{"compound": "C8H18O12U", "space_group": "P-1", "method": "r²SCAN+rVV10", "average atomic basin volume of uranium from Bader analysis [Å^3]": 14.5, "average atomic basin volume of hydrogen from Bader analysis [Å^3]": 4.7, "average atomic basin volume of carbon from Bader analysis [Å^3]": 7.7, "average atomic basin volume of oxygen from Bader analysis [Å^3]": 16.1}
{"compound": "TaMoS4", "space_group": "Cm", "method": "r²SCAN+rVV10", "average atomic basin volume of tantalum from Bader analysis [Å^3]": 12.1, "average atomic basin volume of molybdenum from Bader analysis [Å^3]": 12.9, "average atomic basin volume of sulfur from Bader analysis [Å^3]": 21.8}
{"compound": "Mn2FeGe", "space_group": "F-43m", "method": "r2SCAN meta-GGA", "average atomic basin volume of manganese from Bader analysis [Å^3]": 11.6, "average atomic basin volume of iron from Bader analysis [Å^3]": 12.2, "average atomic basin volume of germanium from Bader analysis [Å^3]": 16.0}
{"compound": "Sc3Ni6Ga2", "space_group": "Im-3m", "method": "r2SCAN meta-GGA", "average atomic basin volume of scandium from Bader analysis [Å^3]": 12.9, "average atomic basin volume of nickel from Bader analysis [Å^3]": 13.6, "average atomic basin volume of gallium from Bader analysis [Å^3]": 17.6}